{"formula": "hexagonal vanadium diboride", "xc": "PBEsol", "C13 [GPa]": 133.3, "C33 [GPa]": 511.0, "C44 [GPa]": 243.1, "Poisson's ratio ν_H in the Hill approximation": 0.166, "polycrystalline longitudinal sound velocity [km s⁻¹]": 11.07, "shear sound speed (polycrystalline) [km s⁻¹]": 7.008}
{"formula": "BiMnTe3", "sg": "C2/m", "xc": "rev-vdW-DF2", "density of electronic states g(E) within roughly 0.2 eV on either side of the Fermi level [states/eV per atom]": 0.301, "largest single-site spin moment (m_max) [μ_B]": 2.921}
{"formula": "SrSc2ZrO6", "sg": "R32", "xc": "PBEsol", "wavenumber of the lowest-lying optical phonon at the Brillouin zone centre (negative if imaginary) [cm-1]": -236.3}
{"formula": "ordered In₀.₅Ga₀.₅P", "sg": "P3m1, #156", "case": "under biaxial strain of -1.2% in the (0001) plane", "xc": "PBEsol", "remark": "doubtful", "one-third of the trace of the high-frequency dielectric tensor": 10.79, "isotropically averaged refractive index n(λ → ∞)": 3.284}